Computed values

NbC [Fm-3m], Mn migration by the vacancy mechanism, on Nb's site, paired with a vacancy of Nb by RPBE on r2SCAN geometries -> magnetic moment of Mn (at the transition state) 2.03 μB
NbSi2 [P6222], Mn on Nb's site by RPBE on r2SCAN geometries -> magnetic moment of Mn 1.72 μB
Ru [P63/mmc], solute Mn on the (0001) surface, unreconstructed, with the A step (close-packed, with a square microfacet), on the vicinal (01-19) surface with terraces 10.5 Å wide on average, between A and B steps in turn, one Mn per 8.1 Å of step, with Mn in place of a top-layer Ru atom at the step's foot by RPBE on rescaled PBEsol geometries -> magnetic moment of Mn 3.1 μB
Ti3SiC2 [No. 194], manganese incorporated on the titanium sublattice, the lowest of the inequivalent sites by optB86b-vdW on r2SCAN geometries -> magnetic moment of Mn 1.90 μB
ZrB2 (zirconium boride) [No. 191], one excess Mn atom, having taken the site of one B, which it pushed off by r2SCAN -> magnetic moment of Mn 2.01 μB, relaxation volume 23.7 Å³, shortest Mn-B distance 1.93 Å
Ti2AlN (titanium aluminum nitride) [No. 194], vacancy-mediated manganese diffusion, on Al's site, paired with a vacancy of Al by RPBE on r2SCAN geometries -> magnetic moment of Mn (at the transition state) 3.38 μB
Mo2C [Pbcn], Mn migration by the interstitial mechanism, axes a < c < b by optB86b-vdW on r2SCAN geometries -> magnetic moment of Mn (at the transition state) 0 μB
Ru-Al compound RuAl [No. 221], pair of Mn atoms, each substituting for Al,, CsCl type structure, 108-site supercell, 4.23 Å apart, on lattice sites 4.22 Å apart, sharing 2 host neighbours, antiparallel moments by r2SCAN -> magnetic moment of Mn 3.10 μB